First-principles data

PBEsol+SOC run on NbPt in Pmma finished: density of states within about 0.2 eV of the Fermi level = 0.862 states/eV per atom, mean Fermi velocity = 3.888 10⁵ m/s